First-principles data

| crystal | space group | case | functional | remark | result |
|---|---|---|---|---|---|
| oxidation by H2O2(aq) combined with F⁻ of the germanium-silicon bond in the GeH(SiH3)(OH)-SiH3 cluster used to model SiGe | - | 3 extra waters included explicitly, relative to the preassociated etchant at 1 M, multistep oxidation path | ωB97M-V/SMD//B3LYP-D4 | this method missed its lab check | Gibbs free energy of association of the separated reactants into the reactant complex at 25 °C 8.3 kJ mol⁻¹; first transition-state free energy with respect to infinitely separated reactants (silicon–oxygen bond formation and hydrogen transfer, 25 °C) 73.3 kJ mol⁻¹; Gibbs free energy change from the isolated reactants to the first intermediate, in which the bond remains intact, at 25 °C 58.8 kJ mol⁻¹; ΔG(separated reactants → TS2) at 25 °C with 2 H transfers in TS2 80.4 kJ mol⁻¹; relative free energy of the second intermediate (reference: separated reactants), bond not yet broken, 25 °C 59.1 kJ mol⁻¹; Gibbs energy of the third transition state relative to the separated reactants (Ge-O forms, Ge-Si breaks, O-O breaks and 2 H transfers, 25 °C) 90.1 kJ/mol |
| α-Ga2O3 (R-3c) with W on 3.12% of the Ga sites (1.3×10²¹ cm⁻³) | - | periodic array of neutral dopants, at the undoped r2SCAN lattice, site symmetry 3, no spin-orbit coupling | LAK on r2SCAN geometries | not checked against measurements | theoretical average majority-spin in-gap impurity band energy relative to the VBM 3.61 eV; theoretical in-gap impurity band minimum above the VBM (majority spin) 3.56 eV; theoretical E_top − E_VBM of the majority-spin in-gap impurity band 3.70 eV; occupied fraction of the impurity-derived majority-spin gap states 100 %; dopant (W) contribution to the spin-majority defect band in the gap 78 %; combined contribution of the sites adjacent to the W dopant to the spin-majority defect band in the gap 12 % |
| Ti2AlN | P63/mmc | Au migration by the vacancy mechanism, on Al's site, paired with a vacancy of Al | PBEsol on r2SCAN geometries | not checked against measurements | solute–vacancy binding energy (positive = attractive) 0.03 eV |
| monoclinic zirconium dioxide | - | Sc_{Zr}-Y_{Zr} complex, defect charge -1, electron spin 1/2, point symmetry ~C1 | r2SCAN on HSE06 geometries | this charge is never the stable one | spin population summed over all O atoms 1.04 electrons; spin population summed over all Sc atoms -0.01 electrons; spin population summed over all Y atoms -0.01 electrons; spin population summed over all Zr atoms -0.03 electrons |
| gaseous RuOBr4 | - | name: tetrabromooxoruthenium | G0W0@ωB97X-D3(BJ)//ωB97X-D3(BJ) | not checked against measurements | BE of occupied level 1 (levels counted from the highest, degeneracies grouped) 9.6 eV; BE of occupied level 2 (levels counted from the highest, degeneracies grouped) 10.4 eV; BE of occupied level 3 (levels counted from the highest, degeneracies grouped) 10.5 eV; BE of occupied level 4 (levels counted from the highest, degeneracies grouped) 10.6 eV; BE of occupied level 5 (levels counted from the highest, degeneracies grouped) 11.1 eV; BE of occupied level 6 (levels counted from the highest, degeneracies grouped) 12.1 eV |
| fluorinated (-111) surface of monoclinic HfO2 with 18.3 F atoms per nm² | - | Hf atom (bonded to 4 I, and to 2 F of the surface) of intact adsorbed HfI4, adsorbate coverage of 0.76 per nm² | PBEsol ΔSCF on r2SCAN+rVV10 geometries | its lab check passed, but had no case like this; the surface is metastable, as it has a lower form; at best metastable, as a reacted form is lower; a bond of the surface opens; less sure for a transition metal in a compound | Hf 4f7/2 core-level shift with respect to the substrate line -0.68 eV |
| argutite (germania) | - | S_{O}-V_{O} complex, in the most stable geometry along its diffusion pathway | HSE06 | a rival form or path lies close; not checked against measurements | charge-state +2 relaxation volume, Fermi level pinned to the valence band edge 15.2 Å^3; relaxation volume ΔV_rel of the +2 charge state, Fermi energy at the conduction band edge 32.1 Å^3 |
| stibnite Sb2S3 | Pnma | interstitial Cu | r2SCAN+rVV10 with HSE06 band edges | a lower state may be missing | zero-phonon energy for hole capture at a centre of charge -1 1.02 eV; reorganization energy for hole capture by the q = -1 defect 0.30 eV; mean phonon energy ħω for hole capture at q = -1 18 meV; lower bound on the Huang–Rhys factor S for hole capture in charge state -1 16.8; classical hole capture barrier from the configuration coordinate diagram (initial charge -1) 0.44 eV; free-to-bound emission linewidth at 300 K (hole capture in charge state -1) 0.30 eV |
| dimolybdenum carbide | #60 | bound S–vacancy pair, with the vacancy on the Mo site,, S at Mo vacancy, 4 Mo and 2 C neighbours, host C displaced off lattice sites, vacancy formation included, S from H2S releasing H2, elemental Mo reference | r2SCAN+rVV10 on rescaled r2SCAN geometries | not checked against measurements | dissolution energy neglecting zero-point vibrations 2.72 eV; E_sol incl. r2SCAN ZPE 2.64 eV |
| Si30C10O55H30 model of organosilicate glass (SiCOH) with a methyl-to-silicon ratio of 1:3 | - | reaction Si-O + CH3OH → Si-OCH3 + H-O of one molecule with one Si-O bond, single typical site: bond length 1.62 Å, Si under attack with 4 O neighbors, departing O with 2 Si neighbors and a bond angle of 136° | rev-vdW-DF2 on r2SCAN+rVV10 geometries | barely checked against measurements; the glass is a bond-switching model; probably about 0.2 eV too low, to judge by coupled cluster on molecules; the highest of 2 saddles | relative TS energy ΔE_TS (w.r.t. the gas-phase reactant and guest-free glass) 1.44 eV; activation energy E_a from the lowest-energy pre-reaction state at the bond 1.37 eV |
| bare θ-TaN(0001), ending in Ta | - | surface Ta atom (bonded to H and 3 N, and to O of the adsorbate; level with the adsorbate-free surface's top heavy atom) beside reacted hexafluoroacetylacetone (enol) (split into C5HF6O2 (on Ta) and H (on Ta)), adsorbate coverage of 1.12 per nm² | r2SCAN on r2SCAN+rVV10 geometries | the surface is metastable, as it has a lower form; other products may be lower | Bader atomic charge q(Ta) in the electronic ground state 1.23 e; final-state partial charge on Ta from Bader analysis, including the charge of the core hole 0.62 e |
| zinc blende silicon carbide | - | N_{C}-H_{i} complex, 3C polytype, charge 0, C2v symmetry, local vibrational mode: the 3rd highest of 4 | PBEsol at r2SCAN's lattice | - | harmonic vibrational frequency 1332 cm-1 |